the reaction SiH3CH3* → SiH2CH3* + H* on Si-terminated CoSi2(111) precovered with 3.6 CO per nm² (1.12 nm² cell) was studied in harmonic transition-state theory on optB88-vdW//rev-vdW-DF2 (remark: the same calculation in rev-vdW-DF2 missed its lab check on clean surfaces' barriers), where its log₁₀ of the forward rate constant kf (s⁻¹) at 200 °C equals 5.5, its log₁₀ of the forward rate constant kf (s⁻¹) at 300 °C equals 6.7, its log₁₀ of the forward rate constant kf (s⁻¹) at 400 °C equals 7.5 and its log10 of the site-normalized backward rate constant in s⁻¹ at unit coverages, 300 °C equals 5.7.

An O atom (bonded to C and Ti, and to 2 Mo of the surface) of intact adsorbed Ti(OiPr)4 on adsorbate-free Mo (110) facet (at a coverage of 0.65/nm²) was studied in r²SCAN+rVV10, where its length of the O–C bond equals 1.46 Å, its length of the O–Ti bond equals 2.02 Å, its shortest O–Mo bond length to the surface equals 2.25 Å, its longest O–Mo bond length to the surface equals 2.39 Å and its height relative to the topmost heavy atom of the surface before adsorption equals 1.9 Å.

the reaction Al(iPr-amd)(CH3)2* → Al(iPr-amd)(CH3)* + CH3* on Al-terminated NiAl(100) (iPr-amd: N,N'-diisopropylacetamidinate) was studied in RPBE//rev-vdW-DF2 (remark: this method puts whole depositions too far uphill), where its surface reaction energy ΔE, each adsorbate in its own cell equals -1.03 eV.

A hydroxyl's O at interstitial H (charge -1; with two electrons trapped on metals) in a-In–Ga–Zn–O with cation ratio In:Ga:Zn = 2:3:1 was studied in HSE06 on r²SCAN geometries (remark: such values missed their lab check; a learned potential made the glass; some sites may ionize in a larger cell; some sites aren't minima in HSE06; some sites include a lasting rearrangement of the glass; most sites are probably less stable than at charge +1), where its unsigned ¹⁷O QCC (C_Q), avg. of 34 sites equals 5.60 MHz, its ¹⁷O NMR quadrupolar coupling magnitude abs(C_Q), lowest of 34 sites equals 3.54 MHz, its maximum magnitude of the ¹⁷O quadrupolar coupling constant C_Q over 34 sites equals 8.33 MHz, its 1σ width of the distribution of oxygen-17 quadrupolar coupling (C_Q) magnitudes over 34 sites equals 0.95 MHz, its size of the quadrupole coupling C_Q of ¹⁷O, mean over the 3 sites where it's bonded to 2 Ga equals 6.35 MHz and its mean magnitude of the ¹⁷O quadrupolar coupling constant C_Q over the 6 sites coordinated by 2 In and 1 Ga equals 5.47 MHz.

the surface reaction SiH3Cl* → SiH2Cl* + H* over PtSi(011), Si-terminated, axes b < a < c, with a preadsorbed Si density of 15.8 per nm² (slab area 1.58 × 10⁻¹⁴ cm² per cell) was studied in rev-vdW-DF2 (remark: this method missed its lab check on clean surfaces' barriers; the surface itself rearranges; the layer rearranges into a lower form than its reference; an adsorbed state may be short-lived; the search may have missed a lower arrangement of the layer), where its reverse activation barrier from the separately adsorbed products equals 1.79 eV.

the aqueous conversion of [Ca(C2HO4)(H2O)6]⁺ (dodecahedral, singlet, ligand bound by 2 carboxyl O, protonated at carboxyl O) to [Ca(C2HO4)(H2O)7]⁺ (dodecahedral, singlet, ligand bound by 1 carboxyl O, protonated at carboxyl O) (balanced by liquid water; ligand, in any protonation state: oxalate) was studied in ωB97M-V/SMD//B3LYP-D4 with no outer waters (remark: not checked against measurements), where its change in standard Gibbs free energy at 25 °C equals 12.9 kJ/mol.

wurtzite AlN with Zn on 25% of the cation sites and Mo on 8.33% of the cation sites (stress-free, one quasi-random Al32Zn12Mo4N48 cell, lowest unconstrained path found for polarization reversal in 48 formula units) was studied in r²SCAN+rVV10 (remark: an electronic state is unsure; a structure has almost no gap, so the k-mesh may be too coarse), where its computed bandgap energy (at the transition state) equals 0.14 eV.

Within r²SCAN, an O atom (bonded to 1 In and 2 Ga; 2.76 Å from the defect) at interstitial H (charge -1; as H on metal; nearest metals Ga at 1.5 Å, Ga at 1.9 Å, Ga at 2.8 Å, In at 3.0 Å and Ga at 3.1 Å) in non-crystalline In-Ga oxide of metal composition In:Ga = 1:2 (remark: such values missed their lab check; a learned potential made the glass; usually not the lowest form at this charge) is found to have a ¹⁷O quadrupolar coupling constant C_Q of 5.19 MHz and an EFG asymmetry parameter η of 0.65.